According to BEEF-vdW, tetragonal K2AlInTe4 [I-42m, #121] has a Θ_D (elastic) of 160.9 K.
At the PBEsol+D3 level, rhombohedral Ca4As2HI [R-3m, #166] shows a Θ_D (elastic) of 255.8 K.
At the PBEsol level, orthorhombic Zr3B4 [Immm, #71] shows a Θ_D (elastic) of 750.1 K.
According to HSE06, orthorhombic ZrZn5 [Cmmm, #65] has a Θ_D (elastic) of 354.1 K.